DFT results

Task: estimate the rev-vdW-DF2 result for Ti(CH3CH(CH3)O)3N adsorbed on N/Ti-terminated TiN(100).
Answer: shortest bond from adsorbate Ti to surface N 1.93 Å, shortest bond from adsorbate Ti to surface Ti 2.75 Å, shortest bond from adsorbate O to surface Ti 2.01 Å, shortest bond from adsorbate N to surface Ti 1.81 Å, C-C bond length within the adsorbate 1.53 Å and longest Ti-O bond length within the adsorbate 2.15 Å